ωB97M-V//ωB97X-D3(BJ) gives the protonolysis reaction HfH$_2$Cl$_2$(g) + H$_2$(g) → HfH$_3$Cl(g) + HCl(g) (remark: this method missed its lab check on transition metals' reaction enthalpies) an enthalpy change from reactants to products at 298 K of 204.3 kJ/mol, a free enthalpy of reaction Δ$_r$G at 100 °C and 1 bar of 196.9 kJ/mol, a free enthalpy of reaction Δ$_r$G at 200 °C and 1 bar of 194.9 kJ/mol, a free enthalpy of reaction Δ$_r$G at 300 °C and 1 bar of 193.0 kJ/mol and a free enthalpy of reaction Δ$_r$G at 400 °C and 1 bar of 191.3 kJ/mol. ωB97M-V//ωB97X-D3(BJ) predicts that the exchange reaction GeH(CH$_3$)$_3$(g) + Al(CH$_3$)$_3$(g) → Ge(CH$_3$)$_4$(g) + AlH(CH$_3$)$_2$(g) (remark: not checked against measurements) has an enthalpy change from reactants to products at 298 K of 10.6 kJ/mol, a free enthalpy of reaction Δ$_r$G at 100 °C and 1 bar of 13.5 kJ/mol, a free enthalpy of reaction Δ$_r$G at 200 °C and 1 bar of 14.0 kJ/mol, a free enthalpy of reaction Δ$_r$G at 300 °C and 1 bar of 14.3 kJ/mol and a free enthalpy of reaction Δ$_r$G at 400 °C and 1 bar of 14.6 kJ/mol. ωB97M(2)//PBE0-D3(BJ) gives the gas-phase reaction CF2C(OH)CHC(CF3)OH → CF3C(O)CHC(CF2)OH + H (remark: not checked against measurements) a molar enthalpy of reaction at 298 K of 295.9 kJ/mol. ωB97M-V//ωB97X-D3(BJ) gives the gas-phase insertion InF3 + SiF2 → In(SiF3)F2 an enthalpy change from reactants to products at 298 K of -268.2 kJ/mol, a free enthalpy of reaction Δ$_r$G at 100 °C and 1 bar of -208.5 kJ/mol, a free enthalpy of reaction Δ$_r$G at 200 °C and 1 bar of -191.8 kJ/mol, a free enthalpy of reaction Δ$_r$G at 300 °C and 1 bar of -175.1 kJ/mol and a free enthalpy of reaction Δ$_r$G at 400 °C and 1 bar of -158.5 kJ/mol. ωB97M-V//ωB97X-D3(BJ) predicts that the exchange reaction In(C$_2$H$_5$)$_2$Cl(g) + Zn(C$_2$H$_5$)$_2$(g) → In(C$_2$H$_5$)$_3$(g) + Zn(C$_2$H$_5$)Cl(g) (remark: not checked against measurements) has an enthalpy change from reactants to products at 298 K of 4.1 kJ/mol, a free enthalpy of reaction Δ$_r$G at 100 °C and 1 bar of 10.4 kJ/mol, a free enthalpy of reaction Δ$_r$G at 200 °C and 1 bar of 12.2 kJ/mol, a free enthalpy of reaction Δ$_r$G at 300 °C and 1 bar of 14.1 kJ/mol and a free enthalpy of reaction Δ$_r$G at 400 °C and 1 bar of 16.1 kJ/mol. ωB97M-V//ωB97X-D3(BJ) predicts that the gas-phase ligand exchange Pt(MeCp)(CH3)3 + GeH4 → PtH(MeCp)(CH3)2 + GeH3CH3 (remark: not checked against measurements) has an enthalpy change from reactants to products at 298 K of -42.2 kJ/mol, a free enthalpy of reaction Δ$_r$G at 100 °C and 1 bar of -50.5 kJ/mol, a free enthalpy of reaction Δ$_r$G at 200 °C and 1 bar of -53.1 kJ/mol, a free enthalpy of reaction Δ$_r$G at 300 °C and 1 bar of -55.9 kJ/mol and a free enthalpy of reaction Δ$_r$G at 400 °C and 1 bar of -58.6 kJ/mol. PW6B95-D3(BJ)//ωB97X-D3(BJ) predicts that the protonolysis reaction Ta(CH$_3$O)$_2$(OH)$_3$(g) + H$_2$O(g) → Ta(CH$_3$O)(OH)$_4$(g) + CH$_3$OH(g) (remark: the same calculation in ωB97M-V missed its lab check on transition metals' reaction enthalpies) has an enthalpy change from reactants to products at 298 K of 15.7 kJ/mol. r2SCAN-D4//ωB97X-D3(BJ) predicts that the gas-phase protolysis W(CH3)6 + N2H4 → W(NH2NH)(CH3)5 + CH4 (remark: the same calculation in ωB97M-V missed its lab check on transition metals' reaction enthalpies) has an enthalpy change from reactants to products at 298 K of -132.7 kJ/mol. PBE0-D3(BJ)//ωB97X-D3(BJ) predicts that the gas-phase protolysis GeCl3OH + H2O → GeCl2(OH)2 + HCl has an enthalpy change from reactants to products at 298 K of 27.1 kJ/mol. r2SCAN-D4//ωB97X-D3(BJ) gives the protonolysis reaction Sc(CH$_3$O)Cl$_2$(g) + CH$_3$OH(g) → Sc(CH$_3$O)$_2$Cl(g) + HCl(g) (remark: the same calculation in ωB97M-V missed its lab check on transition metals' reaction enthalpies) an enthalpy change from reactants to products at 298 K of 29.2 kJ/mol. PW6B95-D3(BJ)//ωB97X-D3(BJ) gives the gas-phase abstraction Ti(N(CH3)2)2Cl2 + OH → Ti(CH3NCH2)(N(CH3)2)Cl2 + H2O (remark: the same calculation in ωB97M-V missed its lab check on transition metals' reaction enthalpies) an enthalpy change from reactants to products at 298 K of -169.7 kJ/mol. PBE0-D3(BJ)//ωB97X-D3(BJ) predicts that the exchange reaction SnCl$_2$(g) + SiH$_2$Cl$_2$(g) → SnHCl(g) + SiHCl$_3$(g) (remark: not checked against measurements) has an enthalpy change from reactants to products at 298 K of 55.7 kJ/mol.